First-principles data

α-cristobalite SiO2(101) with 2.4 OSiMe3 and 2.4 OH per nm², band of the antisymmetric C-H stretch of CH3 bonded to Si (24 modes per cell), 1.6 nm² cell; r2SCAN+rVV10 (remark: one of several forms of this termination); average interatomic distance in the bonds that stretch: 1.093 Å; axial component of the bond's Cartesian interatomic force constant: 30.2 eV/Å²
H–Si(100)(2×1) with one Si–H bond per dimer atom, band of the antisymmetric Al-C stretch of CH3 bonded to Al (mixed with the rock of CH3 bonded to Al; one mode per cell) at the reacting site after the step Si-H* + AlMe3 → Si-AlMe2* + CH4, slab model with a cell area of 1.2 nm²; PBEsol (remark: the product may have lower forms); average interatomic distance in the bonds that stretch: 1.955 Å
amorphous Si$_{3}$N$_{4}$ at surface coverages of 4.3 nm⁻² for NH$_{2}$ and 4.3 nm⁻² for NH, band of the N-H stretch of weakly hydrogen-bonded NH bonded to two Si (one mode per cell), slab model with a cell area of 1.2 nm²; rev-vdW-DF2 (remark: one small patch, and a learned potential made the glass); average interatomic distance in the bonds that stretch: 1.026 Å